Σ3 (112)[1-10] symmetric tilt grain boundary of CsCl-structured RuAl with substitutional Co on Al sites, 4.59 solutes per nm² of boundary by r2SCAN + Landauer transport (remark: this method missed its lab check on pure metals' clean boundaries; what a magnetic solute adds depends strongly on the functional; may not be converged) => spin-up specific resistance 1.94 fΩ m², spin-down resistance-area product 2.52 fΩ m²
hcp Ru(0001) / B20 CoSi(001) junction, lower crystal first, 15:5 ratio of surface cells, max. strain 1.2%, 3° between close-packed directions of adjacent crystals by PBEsol + Landauer transport (remark: the same calculation in r2SCAN missed its lab check on sharp joins of pure metals; an idealized interface; sensitive to the cell, as the crystal has few channels; its magnetic state is unsure) => spin-up specific resistance 36.1 fΩ m², spin-down resistance-area product 36.0 fΩ m²
the Σ19 (331)[1-10] symmetric tilt grain boundary in rock-salt TiN by PBEsol + Landauer transport (remark: the same calculation in r2SCAN missed its lab check on pure metals' clean boundaries; its magnetic state is unsure) => spin-up specific resistance 1.82 fΩ m², spin-down resistance-area product 1.82 fΩ m²
Σ3 (112)[1-10] symmetric tilt grain boundary of CsCl-structured NiAl with substitutional Co on Ni sites, 1.24 solutes per nm² of boundary by PBEsol + Landauer transport (remark: the same calculation in r2SCAN missed its lab check on pure metals' clean boundaries; the solute hardly binds there; the solute's site lies off the boundary plane; the functionals differ widely on the added resistance; what a magnetic solute adds depends strongly on the functional; the functionals differ on the solute's moment; may not be converged; its magnetic state is unsure) => spin-up specific resistance 0.635 fΩ m², spin-down resistance-area product 0.635 fΩ m²
fcc Cu(111) / 1 atomic plane of hcp Ti(0001) / fcc Cu(111) junction, written from the bottom layer up, lattice-matched with 4:3:4 surface cells, strains up to 0.4%, close-packed rows misoriented by 30° at the lower interface and 30° at the upper, upper lead a twin of the lower by PBEsol + Landauer transport (remark: the same calculation in r2SCAN missed its lab check on sharp joins of pure metals; an idealized interface; a layer is distorted or partly rebuilt; its magnetic state is unsure) => spin-up specific resistance 2.11 fΩ m², spin-down resistance-area product 1.94 fΩ m²
Σ3 (112) twin boundary in B20 CoSi by r2SCAN + Landauer transport (remark: this method missed its lab check on pure metals' clean boundaries; sensitive to the cell, as the crystal has few channels) => spin-up specific resistance 72.8 fΩ m², spin-down resistance-area product 79.3 fΩ m²
Co substituting for Al at the (211) twin boundary in θ-CuAl2, 1.36 solutes per nm² of boundary by r2SCAN + Landauer transport (remark: this method missed its lab check on pure metals' clean boundaries; may include another fault beside the boundary; what a magnetic solute adds depends strongly on the functional; the functionals differ on the solute's moment; may not be converged) => spin-up specific resistance 2.15 fΩ m², spin-down resistance-area product 2.14 fΩ m²
Co at the symmetric tilt GB in hcp Ru with boundary plane (10-13) and tilt axis [1-210], dopant on Ru site, 1.5 dopant atoms/nm² by r2SCAN + Landauer transport (remark: this method missed its lab check on pure metals' clean boundaries; the functionals differ widely on the added resistance; what a magnetic solute adds depends strongly on the functional; the functionals differ on the solute's moment; may not be converged) => spin-up specific resistance 0.723 fΩ m², spin-down resistance-area product 0.650 fΩ m²
fcc Cu(111) / L10 TiAl(101) junction, lower crystal first, 18:7 ratio of surface cells, max. strain 1%, 19° between close-packed directions of adjacent crystals by r2SCAN + Landauer transport (remark: this method missed its lab check on sharp joins of pure metals; an idealized interface; may not be converged; its magnetic state is unsure) => spin-up specific resistance 3.20 fΩ m², spin-down resistance-area product 3.06 fΩ m²
substitutional Co on Si sites at the Σ11 (113)[1-10] STGB in fluorite CoSi2, 1.07 solutes per nm² of boundary by LDA + Landauer transport (remark: the same calculation in r2SCAN missed its lab check on pure metals' clean boundaries; what a magnetic solute adds depends strongly on the functional; the functionals differ on the solute's moment; may not be converged; its magnetic state is unsure) => spin-up specific resistance 3.23 fΩ m², spin-down resistance-area product 3.23 fΩ m²
bcc W(110) / 1 atomic plane of hcp Ti(0001) / bcc W(110) junction, layers bottom-up, 15:14:15 surface cells, max. strain 1.3%, close-packed directions parallel by LDA + Landauer transport (remark: the same calculation in r2SCAN missed its lab check on sharp joins of pure metals; an idealized interface; a layer is distorted or partly rebuilt; its magnetic state is unsure) => spin-up specific resistance 1.97 fΩ m², spin-down resistance-area product 1.97 fΩ m²
fcc Rh Σ5 (210)[001] symmetric tilt grain boundary with Co segregant, dopant on Rh site, 6.19 dopant atoms/nm² by PBEsol + Landauer transport (remark: the same calculation in r2SCAN missed its lab check on pure metals' clean boundaries; what a magnetic solute adds depends strongly on the functional; may not be converged) => spin-up specific resistance 0.963 fΩ m², spin-down resistance-area product 0.980 fΩ m²
B20 CoSi(001) / 4 atomic planes of bcc Ta(110) / B20 CoSi(001) junction, stack listed bottom to top, 5:12:5 surface unit cells, maximum strain 3.2%, twist between close-packed rows of successive crystals 8° then 8° by LDA + Landauer transport (remark: the same calculation in r2SCAN missed its lab check on sharp joins of pure metals; an idealized interface; sensitive to the cell, as the crystal has few channels; its magnetic state is unsure) => spin-up specific resistance 75.5 fΩ m², spin-down resistance-area product 75.5 fΩ m²
bcc-Mo(110)/fcc-Cu(111) interface at an interfacial O coverage of 28.4 atoms nm⁻², lower crystal first, 11:14 ratio of surface cells, max. strain 1.7%, 4° between close-packed directions of adjacent crystals by PBEsol + Landauer transport (remark: the same calculation in r2SCAN missed its lab check on sharp joins of pure metals; an idealized interface; its magnetic state is unsure) => spin-up specific resistance 9.60 fΩ m², spin-down resistance-area product 8.94 fΩ m²
Mn at the Σ11 (332) symmetric tilt boundary about [1-10] in fcc Cu, dopant on Cu site, 3.34 dopant atoms/nm² by r2SCAN + Landauer transport (remark: this method missed its lab check on pure metals' clean boundaries; the functionals differ widely on the added resistance; what a magnetic solute adds depends strongly on the functional; may not be converged) => spin-up specific resistance 0.365 fΩ m², spin-down resistance-area product 0.594 fΩ m²
Mn-decorated Σ7(321)/[-111] STGB in fcc-Ir, dopant on Ir site, 3.62 dopant atoms/nm² by r2SCAN + Landauer transport (remark: this method missed its lab check on pure metals' clean boundaries; what a magnetic solute adds depends strongly on the functional; may not be converged) => spin-up specific resistance 1.75 fΩ m², spin-down resistance-area product 1.91 fΩ m²